Calculated properties

crystal	case	functional	remark	electric quadrupole coupling constant C_Q of the O-17 nucleus [MHz]
amorphous InGaZnO4 of low density (5.53 g/cm³)	O atom (bonded to 2 Ga and 1 Zn; 3.79 Å from the defect) at interstitial H (charge +1; as a hydroxyl; nearest metals Zn at 2.4 Å, Ga at 2.6 Å, Ga at 2.6 Å, In at 3.1 Å and Zn at 3.2 Å)	LAK on r2SCAN geometries	such values missed their lab check; a learned potential made the glass	-4.08